DFT results

* ivsite (Na3(HSO4)(SO4)): r2SCAN ⟨q_Bader⟩(Na) 0.91 e, ⟨q_Bader⟩(H) 0.68 e, ⟨q_Bader⟩(S) 4.08 e, ⟨q_Bader⟩(O) -1.44 e